Simulation summary

Ca4SO3 in Pm-3m was studied in r2SCAN+D3(BJ) (remark: doubtful: it includes the strain energy of another functional's geometry), where its ΔHf equals -2.8 eV atom⁻¹.

WVC2 in P-6m2 was studied in DFT (PBEsol), where its ΔHf equals -0.2 eV atom⁻¹.

YBi2O4Cl in P4/mmm was studied in revTPSS (remark: doubtful: it includes the strain energy of another functional's geometry), where its ΔHf equals -2.1 eV atom⁻¹.

Ir2CS in P63/mmc was studied in DFT-LDA (remark: doubtful: it includes the strain energy of another functional's geometry), where its ΔHf equals 0.7 eV atom⁻¹.

TiMoN in I41md was studied in PET-OMat-S (machine-learned potential), where its ΔHf equals -0.9 eV atom⁻¹.

Within revTPSS, Al2NP in P3m1 (remark: doubtful: it includes the strain energy of another functional's geometry) is found to have a ΔHf of -0.7 eV atom⁻¹.

Within DFT (PBEsol), Ge3Si in P-4m2 is found to have a ΔHf of 0.0 eV atom⁻¹.

VNbCN in R3m was studied in MACE-MPA-0 (machine-learned potential), where its ΔHf equals -0.7 eV atom⁻¹.

GaAl3Sb2As2 in P-4m2 was studied in DFT (PBEsol), where its ΔHf equals -0.2 eV atom⁻¹.

C15 CaPd2 in Fd-3m was studied in DFT (PBE), where its ΔHf equals -0.7 eV atom⁻¹.

Hf3AlB8 in P6/mmm was studied in PET-OMAD-S (machine-learned potential), where its ΔHf equals -0.8 eV atom⁻¹.

Within DFT (PBEsol), SrCd2Si2 in P-3m1 is found to have a ΔHf of 0.0 eV atom⁻¹.

Within PET-OMAD-S (machine-learned potential), YRu2Si2 in I4/mmm is found to have a ΔHf of -0.9 eV atom⁻¹.

Within r2SCAN+D3(BJ)+SOC, TiNb2CN2 in I4/mmm is found to have a ΔHf of -1.3 eV atom⁻¹.

NaCl-type HfC was studied in DFT (PBEsol), where its ΔHf equals -1.0 eV atom⁻¹. When HfC (Fm-3m) is measured, the formation enthalpy is -209.6 kJ/mol.

GaAl2As2Sb in I-4m2 was studied in DFT-LDA, where its ΔHf equals -0.3 eV atom⁻¹.